DFT results

| crystal | system | functional | remark | result |
|---|---|---|---|---|
| MoOCl4 adsorbed on (112)-oriented, Si-terminated tetragonal MoSi2 after prior adsorption of 6.5 Cl atoms/nm² | simulation cell of 1.24 nm² in the surface plane | rev-vdW-DF2 | this method missed its lab check on clean surfaces; the surface itself rearranges; the layer rearranges into a higher form than its reference, and a lower one may exist; an adsorbed state may be short-lived; may include a further rebuilding of the surface | adsorption energy E_ads (negative = bound) -1.13 eV |
| PF3-precovered Ir(111) (2.9 PF3 per nm²) with adsorbed N2H4 | simulation cell of 1.03 nm² in the surface plane | RPBE//rev-vdW-DF2 | the same calculation in rev-vdW-DF2 missed its lab check on clean surfaces | adsorption energy E_ads (negative = bound) -0.76 eV; adsorption energy difference from the bare surface (positive if weaker) -0.02 eV |